crystal	symmetry	system	functional	remark	mean phonon-defect scattering rate from the force-constant change alone (1.5 THz) [ns⁻¹]	mean phonon-defect scattering rate from the force-constant change alone (2 THz) [ns⁻¹]	mean phonon-defect scattering rate from the force-constant change alone (3 THz) [ns⁻¹]	mean phonon-defect scattering rate from the force-constant change alone (4 THz) [ns⁻¹]	mean phonon-defect scattering rate from the force-constant change alone (6 THz) [ns⁻¹]
β-Ga2O3	C2/m	interstitial Si, charge +4, no free-carrier scattering, 1e20 defects/cm³	PBEsol (partly with r2SCAN force constants) + T-matrix and Boltzmann transport	the same calculation in r2SCAN missed its lab check on dopants that give free carriers; the defect's scattering is probably a little low; rough, as a distortion around the defect is nearly unstable	170	200	290	220	240